First-principles data

## polar o-phase (Pca21) ZrO2 containing uncompensated O vacancies at a site concentration of 3.12%, (001) film strained +2% biaxially, Zr32O62 model cell, polarization reversed uniformly by way of the tetragonal structure
GGA-PBEsol results
remark: not checked against measurements; an electronic state is unsure; the tetragonal structure is distorted
energy of the reversed state relative to the start, with the dopants left in place: 0.2 meV per formula unit

## diamond cubic Si (Fd-3m), Pt on Si's site next to interstitial C, net spin 0 μB at charge 0 and 1 μB at charge -1, in a metastable form at charge 0
DD-r²SCAN results
remark: the same atoms are lower as another defect; a lower electronic state was found; the carrier changes its orbital on the way; from an extrapolated curve; such barriers missed their lab check, and real ones can be far lower
classical capture barrier from the configuration-coordinate curves (electron capture at charge 0): 0.00 eV
classical capture barrier from the configuration-coordinate curves (hole capture at charge -1): 0.00 eV

## hydroxylated wurtzite ZnO(10-10) with 3.0 terminal OH, 3.0 bridging OH and 3.0 H2O per nm², Hf atom (in C6H18HfN3; bonded to 3 N, and to 2 O of the surface) of the adsorbed product of the step O-H* + Hf(NMe2)4 → O-Hf(NMe2)3* + HNMe2, surface coverage 0.75 nm⁻²
PBEsol ΔSCF on r²SCAN+rVV10 geometries results
remark: its lab check passed, but had no case like this; its calibration, in a metal, may not carry over; the product may have lower forms; less sure for a transition metal in a compound
core-level Hf 4f7/2 binding energy (from the vacuum level of the adsorbate-free surface, calibrated to one measured line): 19.57 eV

## clean (111) surface of iridium, band of the C-C stretch of CH bonded to two C and Co (mixed with the bend of CH bonded to two C and Co; the higher in wavenumber of 2 such; 2 modes per cell) at the reacting site after the step CoCp(CO)2 → Co(C5H5)(CO)* + CO*, cell area 1.0 nm²
r²SCAN+rVV10 results
remark: not checked against measurements; the product may have lower forms
infrared intensity (per cell, field normal to the surface): 0.3 km/mol

## reaction AlH(CH3)2* → AlH(CH3)* + CH3* on Al/Ni-terminated NiAl(110) precovered with 2.4 dmap per nm², 1.64 nm² cell, dmap: 1-dimethylamino-2-propoxide
optB88-vdW//rev-vdW-DF2 results
remark: this method puts whole depositions too far uphill; the layer rearranges into a higher form than its reference, and a lower one may exist; an adsorbed state may be short-lived; the layer rearranges into a lower form than its reference; the layer has a lower arrangement that the search missed
reaction energy (each species adsorbed separately): -0.13 eV

## uncharged aqueous species [Ce(HPO4)(H2PO4)(H2O)4], distorted pentagonal bipyramidal, doublet, ligand bound by 3 phosphoryl O, protonated at phosphoryl O ×3; ligand, in any protonation state: phosphate
ωB97M-V/SMD//B3LYP-D4 with no outer waters results
lowest Wiberg bond order from Ce to the ligand's phosphoryl O: 0.34
highest Wiberg bond order from Ce to the ligand's phosphoryl O: 0.53
lowest Wiberg bond order from Ce to water: 0.29
highest Wiberg bond order from Ce to water: 0.31

## the aqueous conversion of [Mo(C2H3O2)(OH)3(H2O)2] (distorted octahedral, triplet, ligand bound by 1 carboxyl O) to [Mo(C2H3O2)(OH)3(H2O)] (trigonal bipyramidal, triplet, ligand bound by 1 carboxyl O), balanced by liquid water; ligand, in any protonation state: acetate
ωB97M-V/SMD//B3LYP-D4 with no outer waters results
remark: not checked against measurements
standard Gibbs energy change at 25 °C: 0.0 kJ/mol

## Si dangling bond back-bonded to three O atoms near the interface of SiO2 on Si0.75Ge0.25(110) strained to Si, 4.3 Å into the amorphous SiO2 from interface 2, total charge 0, reaction: Si-H + NH3 → Si-NH2 + H2
HSE results
remark: one path at one site in one model; an end point may not be fully relaxed; may include a change elsewhere in the stack; more than one step, with one saddle converged; the path dips below its end; not checked against measurements
reverse barrier: 1.55 eV

## glassy GeSe2, one Ne atom, at one cell's bottleneck, in a ring of 10 Ge and 10 Se atoms, centred 2.53 Å from the nearest atom of the undisturbed glass, closest contact Ne to Se 2.77 Å
rev-vdW-DF2 on r²SCAN+rVV10 geometries results
remark: not checked against measurements; a learned potential made the glass; the top is approximate, as no saddle converged
barrier to permeation (highest point of the easiest path through the glass, relative to the free gas): 0.41 eV
barrier to diffusion (highest point of the easiest path through the glass, relative to the lowest site): 0.49 eV

## polar orthorhombic (Pca21) HfO2 with Sr on 6.25% of the cation sites and Nb on 12.5% of the cation sites, zero external stress, one Hf26Nb4Sr2O64 SQS supercell, one domain, index 1 for the long axis and 3 for the polar axis, pointing along P relative to fluorite
r²SCAN+rVV10 results
remark: not checked against measurements
elastic constant C44: 85 GPa
elastic constant C55: 78 GPa
elastic constant C66: 116 GPa

## P_Si defect 5.4 Å beneath the Sc-terminated (010) surface of ScSi, in the c < a < b setting
BEEF-vdW on rescaled rev-vdW-DF2 geometries results
remark: the same calculation in rev-vdW-DF2 missed its lab check on pure metals; run without spin, though it may be magnetic
substitution energy (P taken from gaseous PH3 minus 3/2 H2, Si returned to solid Si): -0.76 eV

## gas-phase conversion of Hf(CH3O)Cl3 to Hf(CH3O)2Cl2 via protonolysis by CH3OH with release of HCl
ωB97X-D3(BJ) results
reaction entropy at 298 K and 1 bar: -10.9 J/(mol K)
zero-point contribution to the reaction enthalpy: -11.1 kJ/mol

## gaseous CoCl2(NHMe2), name: dichloro(dimethylamine)cobalt
binary-encounter-Bethe (BEB) theory on G0W0 levels//ωB97X-D3(BJ) results
remark: not checked against measurements
total electron-impact ionization cross section at 10 eV: 0.00652 Å²
total electron-impact ionization cross section at 12 eV: 0.601 Å²
total electron-impact ionization cross section at 15 eV: 2.53 Å²
total electron-impact ionization cross section at 20 eV: 6.22 Å²
total electron-impact ionization cross section at 30 eV: 11.8 Å²
total electron-impact ionization cross section at 50 eV: 16.7 Å²

## bulk ZnTe (F-43m) in which 3.12% of the zinc sites are occupied by copper (impurity density 5.6×10²⁰ cm⁻³), regular array of uncharged dopant atoms, r2SCAN+rVV10-optimized cell of the undoped host, spin-orbit effects omitted
TASK on r²SCAN geometries results
remark: not checked against measurements
share of the conduction band edge on Cu: 0.4 %
spin splitting of the conduction band edge (minority minus majority): 0.000 eV

## 6-atom rhenium nucleus on α-cristobalite SiO2(101) bearing 4.9 single (non-geminal) silanols per nm², lowest-energy isomer identified, without surface reaction
rev-vdW-DF2 results
remark: the same calculation in r2SCAN+rVV10 missed its lab check; may include a change of the surface itself; rests on an intact structure that is metastable against reacting with the surface; a cluster reacted with the surface in this method
binding energy per atom against isolated adatoms (positive if bound): 4.54 eV
energy to detach one atom as an isolated adatom: 7.71 eV
energy per atom relative to the bulk metal: 3.28 eV
binding energy per atom against free atoms (positive if bound): 4.81 eV
energy to split into adsorbed clusters of 4 and 2 atoms: 8.00 eV
energy to split into adsorbed clusters of 3 and 3 atoms: 9.35 eV

## amorphous HfO2 bearing 6.7 fluorine atoms per square nanometer, O atom (bonded to H and O, and to Hf of the surface; donating an H bond to F; one of 2 alike) of intact adsorbed H2O2, surface coverage 0.84 nm⁻²
HSE06 ΔSCF on r²SCAN+rVV10 geometries results
remark: not checked against measurements; one small patch, and a learned potential made the glass; the surface is metastable, as it has a lower form; a bond of the surface opens; less sure, as electrons probably drifted into a level that the hole pulls down
core-level O 1s binding-energy shift (relative to O bonded to H and O in gaseous H2O2): 0.03 eV